Computed values

1. reaction Mo(C6H6)(CO)3(g) + 3/2 H2O2(g) → Mo(s) + C6H6(g) + 3 CO2(g) + 3/2 H2(g): rev-vdW-DF2 (remark: this method missed its lab check, putting depositions too far uphill) electronic reaction energy ΔEr -5.14 eV, ΔrG at 200 °C, pi = 1 bar for every gas -7.05 eV, ΔrG at 300 °C, pi = 1 bar for every gas -7.39 eV, ΔrG at 400 °C, pi = 1 bar for every gas -7.72 eV
2. reaction Rh(acac)(CO)2(g) → Rh(s) + CH2CO(g) + C2H2(g) + 3 CO(g) + 3/2 H2(g), acac: acetylacetonate: optB88-vdW//rev-vdW-DF2 (remark: this method missed its lab check, putting depositions too far uphill) electronic reaction energy ΔEr 6.75 eV, ΔrG at 200 °C, pi = 1 bar for every gas 2.20 eV, ΔrG at 300 °C, pi = 1 bar for every gas 1.39 eV, ΔrG at 400 °C, pi = 1 bar for every gas 0.59 eV
3. reaction Ru(C6H6)(chd)(g) + 12 NH3(g) → Ru(s) + 12 HCN(g) + 19 H2(g), chd: 1,3-cyclohexadiene: rev-vdW-DF2 (remark: this method missed its lab check, putting depositions too far uphill) electronic reaction energy ΔEr 24.77 eV, ΔrG at 200 °C, pi = 1 bar for every gas 8.67 eV, ΔrG at 300 °C, pi = 1 bar for every gas 6.23 eV, ΔrG at 400 °C, pi = 1 bar for every gas 3.75 eV